Computed values

r2SCAN gives cubic CuZnCr4S8 [F-43m] a maximum phonon frequency of 388 1/cm, a phonon band centre of 239 1/cm, a Debye temperature from the first moment of the phonon density of states of 458 K, a width of the largest phonon bandgap of 17 1/cm, a zero-point energy correction of 44.4 meV/atom and a heat capacity per unit mass at constant volume and 298 K of 0.521 kJ/(kg K).
r2SCAN gives tetragonal TlSb4F13 [I-4] an electronic dielectric constant of 2.76, an index of refraction of 1.66, a n_max − n_min of 0.028, an optical reflectivity at photon energies below Eg of 0.062, an optical polarizability of 26.5 Å³ per formula unit and a maximum polar-mode LO frequency ωLO of 584 1/cm.
HSE06 + spin-orbit coupling predicts that p-type carriers in rhombohedral Ba3YInS6 [R-3c] has a S at carrier concentration 1e+18 cm⁻³ and T = 900 K of 794 μV K⁻¹, a S at carrier concentration 1e+19 cm⁻³ and T = 900 K of 595 μV K⁻¹, a S at carrier concentration 1e+20 cm⁻³ and T = 900 K of 397 μV K⁻¹ and a S at carrier concentration 1e+21 cm⁻³ and T = 900 K of 202 μV K⁻¹.
r2SCAN gives trigonal CaGeWO6 [P-31c] a minimum Ge–O interatomic distance of 1.89 Å, a minimum W–O interatomic distance of 1.92 Å and a minimum Ca–O interatomic distance of 2.40 Å.
r2SCAN + spin-orbit coupling predicts that p-type carriers in cubic BaZrO3 has a S at carrier concentration 1e+18 cm⁻³ and T = 600 K of 818 μV K⁻¹, a S at carrier concentration 1e+19 cm⁻³ and T = 600 K of 620 μV K⁻¹, a S at carrier concentration 1e+20 cm⁻³ and T = 600 K of 422 μV K⁻¹ and a S at carrier concentration 1e+21 cm⁻³ and T = 600 K of 226 μV K⁻¹.
r2SCAN + spin-orbit coupling predicts that n-type carriers in monoclinic LaNb7O12 [P21/c] (remark: The undoped crystal's own electrons and holes change the coefficient by 10 μV/K or more up to 10¹⁹ per cm³ at 600 K and up to 10²⁰ at 900 K, and the second set's often at heavier doping and lower temperature too. Those values hang on the gap, and on giving electrons and holes the same relaxation time. r2SCAN usually makes a gap too narrow. In the DFT code and without spin-orbit coupling, HSE06 gives these bands a gap of 1.21 eV) has a highest power factor normalised by the relaxation time at 300 K of 5.1 ×10¹⁰ W/(m K² s), a highest power factor normalised by the relaxation time at 600 K of 5.8 ×10¹⁰ W/(m K² s) and a highest power factor normalised by the relaxation time at 900 K of 5.6 ×10¹⁰ W/(m K² s).
r2SCAN predicts that huttonite (ThSiO4) has a maximum polar-mode LO frequency ωLO of 1057 1/cm.
r2SCAN + spin-orbit coupling predicts that holes in CuAu-I ordered InGaAs2 [P-4m2] (remark: The undoped crystal's own electrons and holes change the coefficient by 10 μV/K or more up to 10¹⁸ per cm³ at 600 K and up to 10¹⁹ at 900 K, and the second set's often at heavier doping and lower temperature too. Those values, of which some even have their sign reversed, hang on the gap, and on giving electrons and holes the same relaxation time. r2SCAN usually makes a gap too narrow. HSE06 gives these bands a gap of 0.59 eV) has a S at carrier concentration 1e+18 cm⁻³ and T = 900 K of -84 μV K⁻¹, a S at carrier concentration 1e+19 cm⁻³ and T = 900 K of 315 μV K⁻¹, a S at carrier concentration 1e+20 cm⁻³ and T = 900 K of 241 μV K⁻¹ and a S at carrier concentration 1e+21 cm⁻³ and T = 900 K of 106 μV K⁻¹.